Task: estimate the rev-vdW-DF2 result for MeSO3H adsorbed on bare Co(0001) (associative (non-dissociative) adsorption at 1.19 nm⁻²) (remark: the same calculation in r2SCAN+rVV10 missed its lab check; at best metastable, as a reacted form is lower in r2SCAN+rVV10).
Answer: E_slab+ads − E_slab − E_ads,free -0.69 eV

Q: What does ωB97M-V//ωB97X-D3(BJ) give for the gas-phase reaction SeH(NCO)⁻ → Se(NCO) + H⁻ (remark: not checked against measurements)?
A: The E_diss at 0 K is 3.73 eV.

Q: What does HSE06 on r2SCAN geometries give for an In atom (bonded to 4 O; to 5 O without the defect; 2.45 Å from the defect) at an O vacancy (charge 0; the missing O was bonded to 2 In and 1 Ga; nearest metals In at 2.4 Å, In at 2.5 Å, Ga at 3.1 Å, Ga at 3.4 Å and In at 3.5 Å) in low-density amorphous structure of InGaZnO4 at 5.24 grams per cubic centimetre (remark: such values missed their lab check, which had only other elements; a learned potential made the glass)?
A: The ¹¹⁵In NQCC (C_Q) is 354 MHz.

Q: What does rev-vdW-DF2//r2SCAN+rVV10 give for the etch step (*O)2Si(OH)2 + HF(g) + H2O(g) → (*O)SiF(OH)2 + *OH + H2O(g) (HF breaking the Si-O back bond, with H2O as the proton's relay) on α-quartz SiO2(0001) with 9.7 OH per nm², all in geminal Si(OH)2 pairs (A = 1.44 nm² per surface cell) (remark: r2SCAN+rVV10 missed its lab check on barriers)?
A: The intrinsic activation energy (relative to the adsorbed reactant) is 1.53 eV, the ETS − E_separated reactants is 0.53 eV and the barrier for the reverse step, starting from the adsorbed products is 0.53 eV.

Q: What does rev-vdW-DF2 give for cleavage of hydrogen from surface-bound CNH2, with CNH and H both staying adsorbed, on NbSi2(10-12) terminated by silicon (remark: the surface itself rearranges)?
A: The N–H distance in the transition state, breaking bond is 1.47 Å, the magnitude of the imaginary frequency at the transition state in the rigid-slab approximation is 1376 1/cm, the net Bader charge of the adsorbate at the transition state is -1.37 e and the ΔE_ZPE‡ for the forward reaction is -0.23 eV.

Q: What does r2SCAN+rVV10 give for a Si atom (in C6H16NSi; bonded to 2 H and N, and to Si of the surface) of reacted SiH3(NiPr2) (split into C6H16NSi (on Si) and H (on Si)) on bare Si(100), with buckled dimers (p(2×2)) (coverage 0.85 per nm²) (remark: other products may be lower)?
A: The minimum bond distance r_min(Si–H) is 1.48 Å, the largest bonded Si–H distance is 1.49 Å, the bond distance R(Si–N) is 1.89 Å, the bond length from adsorbate Si to surface Si is 2.35 Å and the vertical offset Δz from the highest non-H atom of the pre-adsorption surface is 1.8 Å.

Task: estimate the ωB97M-V//r2SCAN+rVV10 result for the ligand transfer O* + SO2Cl2 → O-SO2Cl* + Cl*, which hands Cl to a top Hf atom (originally bonded to 5 O) on bare a-HfO2 slab (A = 1.19 nm² per surface cell) (remark: not checked against measurements; one patch of a glass that a learned potential made).
Answer: reactant adsorption energy before reaction (negative means binding) -1.13 eV, E(product) − E(separated reactants) -3.35 eV and ΔE_rxn (separated reactants → product, most favourable site found) -4.22 eV

Q: What does HSE06 hybrid DFT give for an O atom (bonded to 4 Hf at 2.08 to 2.31 Å; 2.8 Å into the amorphous HfO2 from the interface) in a stack of overlayer of HfO2 on (001)-oriented GaAs terminated by gallium atoms (remark: one small model of the interface)?
A: The oxygen partial atomic charge (IAO scheme, ground state) is -0.81 e.

Q: What does r2SCAN+rVV10 on r2SCAN geometries give for an added gallium atom in sp²-hybridized amorphous BN (EF − E_VBM = Eg/2) (remark: not checked against measurements; the glass is a bond-switching model)?
A: The most stable charge state is 1 e.

Task: estimate the ωB97X-D3(BJ) result for the oxidative addition reaction Ir(acac)(CO) + SiH2Cl2 → IrH(SiHCl2)(acac)(CO) in the gas phase (acac: acetylacetonate).
Answer: Si–H distance in the product (broken bond) 2.25 Å, residual Si···H Mayer bond order in the product after cleavage of that bond 0.16, new Ir–Si bond length in the product 2.25 Å, MBO of the newly formed Ir–Si bond in the product 1.08, new Ir–H bond length in the product 1.58 Å and MBO of the newly formed Ir–H bond in the product 0.81

Q: What does ωB97M-V//ωB97X-D3(BJ) give for the gas-phase fragmentation pathway [SbCl]⁺ → [Cl]⁺ + Sb (remark: not checked against measurements)?
A: The E_diss at 0 K is 7.79 eV.

Task: estimate the r2SCAN with semicore states result for the 72 In atoms in a-In2O3 (pristine, quenched model 2) (remark: such values missed their lab check, which had only other elements; a learned potential made the glass).
Answer: average magnitude of the ¹¹⁵In quadrupole coupling constant C_Q over all In atoms 216 MHz, mean absolute ¹¹⁵In C_Q of the 41 InO5 sites 227 MHz and mean absolute ¹¹⁵In C_Q of the 28 InO6 sites 200 MHz

Q: What does HSE06 hybrid DFT give for B on Si's site next to interstitial H in β-Si3N4 (space group P63/m) (net spin 0 μB at charge 0 and 1 μB at charge -1, in a metastable form at charge -1) (remark: it has rearranged away from the named sites; one charge is never the lowest (negative U); such energies were too low in their lab check)?
A: The vertical absorption energy for exciting an electron from the defect at charge -1 to the conduction band is 2.03 eV and the photon energy of vertical emission on hole capture at charge -1, if radiative is 3.74 eV.

Task: estimate the r2SCAN on r2SCAN+rVV10 geometries result for a free-standing (001) film of 6 cation layers cut from polar orthorhombic (Pca21) Hf0.5Zr0.5O2 (polar axis c, Hf and Zr in alternate planes, 1×2 cell, with 2 × (OH⁻ added on the positive face and H⁺ added on the negative face), doped with 2 Gd for Hf and 1 O vacancy per 53 Å² cell, dopants in the outermost cation layer at the polarization's negative face) (remark: not checked against measurements).
Answer: solution energy relative to bixbyite Gd2O3 and monoclinic HfO2 -0.417 eV per Gd

Task: estimate the r2SCAN+rVV10 result for an O atom (in CH3O3S; bonded to S; accepting 2 H bonds from O; one of 2 alike) of the adsorbed product of the step OH* + MeSO3H → O3SMe* + H2O on hydroxylated α-Al2O3(0001), with 15.3 bridging OH per nm² (coverage 0.73 per nm²) (remark: the product may have lower forms).
Answer: bond distance R(O–S) 1.45 Å, shortest H-bond length H···A (accepted from O) 2.14 Å and vertical offset Δz from the highest non-H atom of the pre-adsorption surface 2.3 Å

Q: What does r2SCAN meta-GGA give for HfO2:C (3.12 cat%) in the monoclinic P21/c phase (zero pressure, one Hf31CO64 SQS) (remark: not checked against measurements)?
A: The average high-frequency dielectric constant ε∞ is 4.47.